DFT results

## Nb$_4$Si$_4$TaTi (space group P4/m), +0.5% (001) biaxial strain
r2SCAN results
out-of-plane strain ε$_⊥$ for the (001) orientation: -0.395 %

## BaFSe$_2$Y (space group P4/mmm), -3% (001) biaxial strain
r2SCAN results
out-of-plane strain ε$_⊥$ for the (001) orientation: 0.773 %

## BeS$_2$Zn (space group P$\bar{4}$m2), -3% (001) biaxial strain
r2SCAN results
out-of-plane strain ε$_⊥$ for the (001) orientation: 2.906 %

## Ba$_2$O$_6$RuSr (space group I4/m), -0.5% (001) biaxial strain
r2SCAN results
remark: not the ground state
out-of-plane strain ε$_⊥$ for the (001) orientation: 0.384 %

## MoNNb (space group P4/nmm), +2% (001) biaxial strain
r2SCAN results
out-of-plane strain ε$_⊥$ for the (001) orientation: -1.115 %

## RbK2ReO4 (space group I-4), +0.8% biaxial strain in the (001) plane
HSE06 results
out-of-plane strain ε$_⊥$ for the (001) orientation: -1.249 %

## YZnSn2 (space group P4/nmm), +1% biaxial strain in the (001) plane
r2SCAN results
out-of-plane strain ε$_⊥$ for the (001) orientation: -0.901 %

## BiOS$_2$Sb (space group P4/nmm), +3% (001) biaxial strain
r²SCAN+D3(BJ) results
out-of-plane strain ε$_⊥$ for the (001) orientation: -2.066 %

## Al5As2Sb3 (space group I-4m2), -2% biaxial strain in the (001) plane
r2SCAN results
out-of-plane strain ε$_⊥$ for the (001) orientation: 1.875 %

## AsGaIn$_2$P$_2$ (space group I$\bar{4}$m2), +3% (001) biaxial strain
r2SCAN results
out-of-plane strain ε$_⊥$ for the (001) orientation: -3.097 %

## La2Zn2AsSbO2 (space group P4mm), +2.4% biaxial strain in the (001) plane
HSE06 results
out-of-plane strain ε$_⊥$ for the (001) orientation: -2.171 %

## HfS (space group I4$_1$md), -1% (001) biaxial strain
r2SCAN results
out-of-plane strain ε$_⊥$ for the (001) orientation: 0.738 %

## Ca$_2$Ge$_3$Ru$_4$SiSr$_2$ (space group I4mm), +1.6% (001) biaxial strain
r2SCAN results
out-of-plane strain ε$_⊥$ for the (001) orientation: -1.885 %

## YFe2GeSi (space group I4mm), +0.75% biaxial strain in the (001) plane
PBEsol results
out-of-plane strain ε$_⊥$ for the (001) orientation: -0.830 %

## CoNi$_3$Sc$_6$Zn$_2$ (space group I4mm), +1.6% (001) biaxial strain
r2SCAN results
out-of-plane strain ε$_⊥$ for the (001) orientation: -1.285 %

## BaSe$_2$Te (space group P4mm), -1% (001) biaxial strain
r2SCAN results
out-of-plane strain ε$_⊥$ for the (001) orientation: 0.367 %